First-principles data

Within DFT (PBEsol), magnesium sulfate [No. 82] (+0.5% uniaxial strain along [001]) is found to have a min. optical phonon freq. at Γ (imag. as negative) of 81.18 cm^-1.

palladium (+1.6% uniaxial strain along [111]) was studied in DFT (PBEsol), where its ρλ figure of merit for basal-plane transport equals 3.874 10⁻¹⁶ Ω m², its ρλ figure of merit for c-axis transport equals 4.657 10⁻¹⁶ Ω m², its elastic strain energy equals 2.226 meV/atom and its axial stress under uniaxial loading (tensile positive) equals 3.108 GPa.